compound & space group & theory & mean distance from B to its 7 nearest neighbours [Å] \\
\hline
V5InBC & Imm2 & r²SCAN & 2.178 \\